Crystal	Space group	Case	Theory	Remark	Lowest stable charge state q [e]
zinc-blende GaSb	F-43m	interstitial Cu	hybrid DFT (HSE06)	a lower state may be missing; the guest may have taken a host atom's site; this method missed its lab check	-1
alpha-Al₂O₃	R3̄c, no. 167	Feᵢ	r2SCAN with HSE06 band edges	a lower state may be missing; a further charge may be stable	-2
tetragonal ordered Ge₀.₂₅Si₀.₇₅	P4̄m2, no. 115	Mg_Ge, ordered phase of the alloy	DD-RSH-CAM	a charge may not be stable; this method missed its lab check	-2
tetragonal O₃PbTi	-	Cuᵢ	hybrid DFT (HSE06)	a lower state may be missing; a further charge may be stable; this method missed its lab check	0.00
CuAu-ordered Ga₀.₅Al₀.₅As	P4̄m2, no. 115	Ru_Al, ordered phase of the alloy	hybrid DFT (HSE06)	a charge may not be stable	-2
diamond cubic Si	Fd-3m	Hf on Si's site	r2SCAN with HSE06 band edges	-	0.00
AsGa	-	Ag_Ga	r2SCAN with HSE06 band edges	a further charge may be stable	-2
2H-MoSe2	P63/mmc	Na on Mo's site	DD-RSH-CAM	a charge may not be stable; a further charge may be stable	-2
2H-S₂W	-	Pd_W	DD-RSH-CAM	a charge may not be stable	-2
monoclinic ordered Sc₀.₁₂₅Al₀.₈₇₅N	Cm, no. 8	Asᵢ, ordered phase of the alloy	hybrid DFT (HSE06)	a lower state may be missing; the guest may have taken a host atom's site; this method missed its lab check	-3
triclinic ordered Hf₀.₅Zr₀.₅O₂	P1̄, no. 2	Ge_Zr, ordered phase of the alloy	r2SCAN with HSE06 band edges	-	-2
2H-MoS₂	-	Re_Mo	r2SCAN+rVV10 with HSE06 band edges	a charge may not be stable	-1
MgO	-	C_Mg	DD-RSH-CAM	a charge may not be stable	-4
tellurantimony (Sb₂Te₃)	-	C_Sb	DD-RSH-CAM	this method missed its lab check	-1
hexagonal La₂O₃	-	Znᵢ	r2SCAN with HSE06 band edges	a lower state may be missing; a charge may not be stable; a further charge may be stable	-4
monoclinic O₂Zr	-	Mnᵢ	hybrid DFT (HSE06)	a lower state may be missing; this method missed its lab check	-1
4H-SiC	P63mc	Cr on C's site, on the 2a site with 4 Si neighbours at a mean 1.89 Å	r2SCAN with HSE06 band edges	this method missed its lab check	-1
zinc-blende Ge₀.₅Si₀.₅	F4̄3m, no. 216	Fe_Si	DD-RSH-CAM	a further charge may be stable; a charge may not be stable; this method missed its lab check	-2
SeZn	-	Sb_Zn	r2SCAN with HSE06 band edges	a further charge may be stable; a charge may not be stable	-1
Ge	-	F_Ge	r2SCAN with HSE06 band edges	a charge may not be stable; a further charge may be stable; this method missed its lab check	-3
2H-WSe2	P63/mmc	Sn on W's site	hybrid DFT (HSE06)	-	-2
alpha-quartz O₂Si	-	Auᵢ	hybrid DFT (HSE06)	a lower state may be missing; this method missed its lab check	-1
Al7BN8	Cm	In on B's site, an ordered alloy	r2SCAN with HSE06 band edges	a charge may not be stable; the carriers may be the host's own	-2
AlAs	-	Nb_Al	hybrid DFT (HSE06)	-	0.00